Simulation summary

GGA-PBEsol gives IrLi2CuH6 (space group P-3m1) an electron effective mass of 0.52 m_e.

r²SCAN predicts that Hg3Mg2SeSTe3 (space group C222_1) has an electron effective mass of 0.09 m_e.